Calculated properties

rutile SnO$_{2}$ (P4$_{2}$/mnm, #136), strontium substituting for tin | r2SCAN meta-GGA | nearest-neighbour Sr–O distance, charge state 0: 2.22 Å | Sr off-site displacement, q = 0: 0.53 Å | nearest-neighbour Sr–O distance, charge state -1: 2.26 Å | Sr off-site displacement, q = -1: 0.09 Å | nearest-neighbour Sr–O distance, charge state -2: 2.26 Å | Sr off-site displacement, q = -2: 0.01 Å
Ga vacancy containing extra H near the interface of amorphous Al$_{2}$O$_{3}$ on amorphous InGa$_{3}$Zn$_{2}$O$_{8}$, in the amorphous InGa$_{3}$Zn$_{2}$O$_{8}$, 2.2 Å away from interface 1 | HSE06 hybrid DFT (remark: one site in one model) | net magnetic moment (spin only) in charge state +1: 1 Bohr magnetons | H–O bond length, the shortest bond of the H atom, in charge state +1: 0.976 Å | atomic charge of H in the intrinsic atomic orbital basis, charge state +1: 0.39 e | largest Hirshfeld atomic magnetic moment, on O, in charge state +1: 0.55 Bohr magnetons
the reaction CF3C(O)2CHC(O)O* → CF3C(O)O* + CHC(O)O* on Cu(111) | optB88-vdW//rev-vdW-DF2 (remark: not checked against measurements) | reaction energy with each species adsorbed separately: -0.34 eV
Pd$_{2}$Si (P$\bar{6}$2m, #189), randomly placed Si vacancies, 3.2 defects per 100 lattice sites, i.e. 10% of the Si sublattice | DFT (PBEsol) (remark: many defects may have changed form on relaxing) | N(E$_{F}$): 0.31 states/(eV atom)